Simulation summary

antifluorite Na2Se, at 3 GPa by DFT (PBEsol) -> length of lattice vector a 6.552 angstrom, D_calc 2.951 g/cm³, nearest-neighbor distance averaged over all atoms 2.837 angstrom, minimum first-shell distance around Se 2.837 angstrom, d_max from Se to its first coordination shell 2.837 angstrom, volume change -9.021 % [experimental value: Na2Se (Fm-3m) at ambient pressure: density = 2.62 g/cm³ (298 K); Na2Se (fluorite, Fm-3m) at ambient pressure: a = 6.81 Å (X-ray diffraction)]
ZrS (space group P4/nmm), +2.25% shear strain between [100] and [001] by AM05 (remark: doubtful) -> average vF 4.969 10⁵ m/s
FeSi-type OsSi by PET-OMAD-S (machine-learned potential) -> isotropic shear modulus μ (Hill approximation) 64.51 GPa, E_VRH 174.6 GPa, elastic stiffness constant C11 223.5 GPa, elastic stiffness constant C12 186.4 GPa, elastic stiffness constant C44 138.3 GPa, Voigt-Reuss-Hill Poisson ratio ν_VRH 0.354
LaAgPb2 (space group P4/nmm) by DFT (PBEsol) -> heat of formation -0.39 eV/atom